| Compound | Space group | System | Functional | Remark | Result | experimental value |
|---|---|---|---|---|---|---|
| CoAgCu<sub>2</sub>Al<sub>6</sub> | P3m1, #156 | - | r2SCAN | doubtful: it includes the strain energy of another functional's geometry | formation energy -0.24 eV per atom | - |
| Pb2TiMnO6 | P4/mmm | - | PBEsol | - | density 8.773 g/cm³; mean distance to the nearest neighbour 2.070 Å; lattice constant a 3.884 Å; lattice constant c 7.694 Å; mean distance from the Pb site to its 12 nearest neighbours 2.738 Å | - |
| TiSnS3Se | - | sheet | PBEsol+SOC | - | density of states within about 0.2 eV of the Fermi level 0.188 states/eV per atom | - |
| Pb<sub>5</sub>Ge<sub>11</sub> | P3m1, #156 | - | rev-vdW-DF2 | - | calculated band gap 0.00 eV | - |
| LiBiTeO6 | Imma | +1.5% biaxial strain in the (001) plane | PBEsol | - | energy relative to the unstrained cell 3.719 meV/atom; mean in-plane stress, positive in tension 2.494 GPa | - |
| ordered Mg<sub>0.375</sub>Cd<sub>0.125</sub>Zn<sub>0.5</sub>O | Pm, #6 | - | PBE | - | mean electron effective mass 0.22 electron masses | - |
| ordered Sn<sub>1.5</sub>GeSi<sub>0.5</sub>N<sub>4</sub> | Pm, #6 | +2% equibiaxial strain in (001) | PBE0@PBE | - | calculated smallest direct gap 2.930 eV | - |
| InGa<sub>2</sub>BN<sub>4</sub> | P3m1, #156 | - | PET-MAD-S 1.6 (machine-learned potential) | - | volume 11.0 Å³ per atom | - |
| InGa3P3As | P3m1 | - | r2SCAN | - | calculated smallest direct gap 1.143 eV | - |
| LaTa<sub>3</sub>O<sub>9</sub> | C2/m, #12 | +2% axial strain in the [010] direction | PBE0@PBE | - | calculated band gap 4.79 eV | unstrained LaTa3O9 (perovskite): band gap 3.87 eV |
| Na<sub>2</sub>In<sub>2</sub>S<sub>3</sub> | C2/m, #12 | +0.8% equibiaxial strain in (010) | PBE | - | lattice constant a 6.996 Å; lattice constant b 11.96 Å; lattice constant c 8.931 Å; density 3.419 g/cm³; mean distance to the nearest neighbour 2.688 Å; shortest distance from In to its first shell of neighbours 2.539 Å | - |
| W<sub>3</sub>Mn<sub>3</sub>Pt<sub>2</sub> | P-6m2, #187 | -1.5% equibiaxial strain in (11-20) | PBEsol | - | lattice constant a 5.429 Å; lattice constant c 4.173 Å; density 16.99 g/cm³; mean distance to the nearest neighbour 2.569 Å; shortest distance from Mn to its first shell of neighbours 2.511 Å; longest distance from Mn to its first shell of neighbours 3.011 Å | - |